a rock-salt KF(100)/rhombohedral RbNdS2(10-11) junction, coincidence cell 3 was studied in r²SCAN+rVV10, where its work of separation equals 0.236 J/m², its shortest distance across equals 2.77 Å and its interface dipole equals 0.159 eV.

the cubic TaN(100)/rock-salt LiF(100) interface was studied in r²SCAN+rVV10 with HSE06 band edges (remark: this method failed a lab check: a barrier's change between two metals on one substrate), where its electron barrier equals 4.47 eV and its hole barrier equals 7.38 eV.

The (010) surface of Lu2Nb4Ga3C3 (Cmcm) was studied in DFT-r2SCAN, where its surface energy equals 1.88 J/m².

Within r²SCAN+rVV10, P21/m V2O5(001) on Pnma MoO3(100) is found to have a work of separation of 0.158 J/m², a shortest distance across of 2.57 Å and an interface dipole of -0.0423 eV.

the half-Heusler VFeSb(110)/hexagonal InN(11-20) heterojunction was studied in r²SCAN+rVV10 with HSE06 band edges, where its valence offset (film less substrate) equals 0.699 eV and its conduction offset (film less substrate) equals 1.46 eV.

Pm-3m TbHg(110) on P63mc ZnO(11-20) was studied in r²SCAN+rVV10, where its shortest distance across equals 2.13 Å and its interface dipole equals -0.853 eV.

a cubic Nb3Pt(100)/hexagonal AlN(10-10) junction, coincidence cell 2 was studied in r²SCAN+rVV10, where its shortest distance across equals 2.08 Å and its interface dipole equals 0.690 eV.

Within a dielectric-dependent hybrid+SOC, β-Ga2O3/β-Al1.5In0.5O3 on β-Al0.75In0.5Ga0.75O3(001) (remark: this method failed a lab check: barrier for holes) is found to have a hole barrier from the first layer into the second of 0.355 eV.